Formula & Symmetry & Method & Remark & Result \\
\hline
tetragonal Al8Mn4Sm & I4/mmm, #139 & DFT-r2SCAN & 4f moments left out & maximum magnetic moment on an individual atom 2.81 μB; magnetization 0.00 T; unsigned degree of spin polarisation at E_F 0.0 %; FM stabilisation energy against the most favourable competing order -14 meV per magnetic atom \\
CeNi2Sb2 & P4/nmm & DFT-r2SCAN & the magnetic order is undecided & maximum magnetic moment on an individual atom 0.99 μB; magnetization 0.00 T; unsigned degree of spin polarisation at E_F 0.0 %; FM stabilisation energy against the most favourable competing order -3 meV per magnetic atom \\
monoclinic Bi5I5S3Se2 & Cm, #8 & r2SCAN+D4 & - & atomic volume 35 Å³/atom \\
hexagonal AgNbSe2 & P63mc, #186 & DFT-HSE06 & - & theoretical min. direct gap 1.07 eV \\
CsPb3O6 & C2/m & DFT-r2SCAN & - & atomic volume 22 Å³/atom \\
Ta5Ni2Ge3 & P21/m & DFT-r2SCAN & - & density 13.34 g/cm^3; energy relative to the most stable decomposition products 75 meV/atom; crystal binding energy relative to isolated atoms 6.42 eV per atom; density of states at the Fermi level 0.54 per eV per atom \\
Heusler Pd2MnGe & Fm-3m & DFT-PBE & - & density 9.39 g/cm^3; energy relative to the most stable decomposition products 102 meV/atom; crystal binding energy relative to isolated atoms 4.06 eV per atom; density of states at the Fermi level 0.50 per eV per atom \\
orthorhombic Li4O4Ti & Fmm2, #42 & DFT-r2SCAN & - & atomic volume 10 Å³/atom \\